Ti5Mo3N4 (space group Pmm2) was studied in r2SCAN+SOC, where its N(E) within ~0.4 eV of E_F equals 0.608 states/eV per atom. Zr3Hf2BN4 (space group C2/m, no. 12) was studied in AM05, where its N(E) within ~0.4 eV of E_F equals 0.264 states/eV per atom. Within DFT (LDA), Ag_Al in L21 AlRu2Nb (25% Ag substitution) is found to have a N(E) within ~0.4 eV of E_F of 0.536 states/eV per atom. Within DFT-PBEsol, Ti_Nb in Pd6NbMg (space group P4/mmm, no. 123) (site fraction 1/4) is found to have a N(E) within ~0.4 eV of E_F of 0.607 states/eV per atom. V2UO6 (space group P-31m, no. 162) was studied in DFT-r2SCAN (remark: doubtful), where its N(E) within ~0.4 eV of E_F equals 0.600 states/eV per atom and its spin polarization around the Fermi energy equals 98.27 %. Ru2GeSn (space group P4/mmm, no. 123) was studied in GAM, where its N(E) within ~0.4 eV of E_F equals 0.325 states/eV per atom. Within rVV10, As_S (site 1 of 7) in Sn2Ta2S7Se (space group P3m1, no. 156) (site fraction 1/28) is found to have a N(E) within ~0.4 eV of E_F of 0.358 states/eV per atom. MnLaNP (space group P4/nmm, no. 129) was studied in HISS, where its N(E) within ~0.4 eV of E_F equals 0.106 states/eV per atom, its spin polarization around the Fermi energy equals -14.27 % and its largest local magnetic moment (spin contribution) equals 2.406 μ_B.